Computed values

Formula, Space group, System, Theory, Remark, Workfunction [eV], lab value
tetragonal BaTiNiAs₂, I4̄m2, "(100) surface plane, 8.0 Å thick film", HSE06 hybrid DFT, doubtful, 3.89, -
CrPd4, I4/m, "(110) surface, 4.3 Å film", DFT (PBEsol), not the ground state, 4.89, -
hexagonal FePt₃, P6₃/mmc, "(101̄1) surface plane, 9.7 Å thick film", DFT (PBEsol), -, 5.05, -
monoclinic Ta₂NiSi₂, C2/m, "(001) surface plane, 8.0 Å thick film", r2SCAN+rVV10, -, 4.17, -
monoclinic TiSiNbGe₃, C2, "(100) surface plane, 4.3 Å thick film", rev-vdW-DF2, -, 4.46, -
ordered Ba₀.₅Sr₀.₅CuSi, -, "(112̄0) surface slab, thickness of about 8 Å, with substitution of the outermost Ba by La", HSE06 hybrid DFT, doubtful: this k-mesh is coarse for a metal, 3.59, -
orthorhombic Sc₂ZrN₃, Immm, "(001) surface plane, 19.1 Å thick film", r2SCAN+D3(BJ), -, 2.12, -
YScO2, R-3m, "(11-20) surface, 10.6 Å film", r2SCAN meta-GGA, -, 2.50, -
cubic IrNiCuAl, F4̄3m, "(110) surface plane, 6.2 Å thick film", BEEF-vdW, doubtful: the cell's symmetry or starting geometry may have kept it from a lower structure, 5.14, -
ordered CaGa₁.₅Al₀.₅, -, "(010) surface slab, approximately 9 Å thick, indexed in the ordered unit cell, with In on the outermost Al sites", r2SCAN meta-GGA, -, 3.76, -
monoclinic ZrTe₃ (zirconium tritelluride), P2₁/m, "free-standing 2D crystal, number of layers: 2", r2SCAN+D3(BJ), doubtful, 4.90, -
monoclinic Sc₂W₂C₃, C2/m, "(001) surface plane, 15.5 Å thick film", r2SCAN+SOC, -, 4.37, -
Nb4V2Mo3, P-3m1, "(10-10) surface, 15.5 Å film", DFT (PBEsol), -, 3.98, -
HfAg, -, "(001) film, about 13 Å thick, with Zr for the outermost Hf", OFR2, -, 4.08, -
monoclinic Ti₂Se, C2/m, "(100) surface plane, 13.7 Å thick film", mBEEF, -, 4.22, -
rhombohedral Al (aluminium), R3̄m, "(101̄1) surface plane, 12.2 Å thick film", HSE06 hybrid DFT, -, 4.04, "Al (Fm-3m): work function 4.08 eV (approximate, electrode metal)"
Ti₂Pt, -, "(100) surface slab, thickness of about 8 Å, with substitution of the outermost Pt by Rh", r2SCAN meta-GGA, -, 3.59, -
Mg3Y3IrPt2, P-62m, "(10-10) surface, 6.3 Å film", SG4, -, 3.21, -
hexagonal MgLaZn, P6̄2m, "(101̄0) surface plane, 19.1 Å thick film", v2-sregTM, -, 2.83, -
Ba2NiGe, R3m, "(11-20) surface, 4.3 Å film", r2SCAN meta-GGA, -, 2.42, -
hexagonal Zr₃PtNi₂Zn₃, P6̄2m, "(101̄0) surface plane, 18.0 Å thick film", HSE06 hybrid DFT, -, 3.76, -
PdTl2, I4/mcm, "(101) surface, 6.5 Å film", HSE06 hybrid DFT, -, 3.85, -
MnPd4Cu4, I4/mmm, "(110) surface, 11.1 Å film", DFT-LDA, -, 5.24, -
ScRuIn, -, "(101̄0) surface slab, around 11 Å in thickness, indices relative to the ordered structure's axes", r2SCAN meta-GGA, -, 4.27, -